Simulation summary

1. C5H4Et adsorbed on Rh(100), 1.16 nm² cell: rev-vdW-DF2 φ (coverage 3.4 nm⁻²) 3.58 eV, average Bader charge per adsorbate at a coverage of 3.4 nm⁻² -0.33 e
2. tetragonal (P42/nmc) Hf0.5Zr0.5O2 with Al on 6.25% of the cation sites and P on 6.25% of the cation sites, stress-free, one quasi-random Hf14Zr14Al2P2O64 cell: GGA-PBEsol (remark: not checked against measurements; the tetragonal cell is distorted, and is tetragonal only on average) average ion-clamped dielectric constant ε$_{∞}$ 5.07
3. interstitial H in the HfO$_{2}$/Si(001) interface region, 0.2 Å into the Si from interface 1, the upper (001) face of Si against HfO2, bonded to 1 O at charge +1, bonded to 2 Hf at charge -1: HSE (remark: one site in one model; one charge is only metastable; its rebonding leaves an atom further out short of a bond; its depth differs with its charge; this method missed its lab check) (+1/0) charge transition level above the Si VBM 2.70 eV, distance of the (+1/0) trap level below E$_{C}$ of Si -1.58 eV, (+1/0) charge transition level above the VBM of amorphous HfO$_{2}$ 4.87 eV, separation between the amorphous HfO$_{2}$ conduction-band edge and the +1/0 trap level, E$_{C}$ − E$_{t}$ 0.68 eV
4. TaSi$_{2}$ (tantalum silicide) (P6$_{2}$22, no. 180), La-for-Ta substitution: r²SCAN La Bader charge 0.91 e, atomic magnetic moment of lanthanum 0 μ_B, relaxation volume ΔV$_{rel}$ 20.3 Å^3, closest La-Si contact 2.73 angstrom, closest La-Ta contact 3.26 angstrom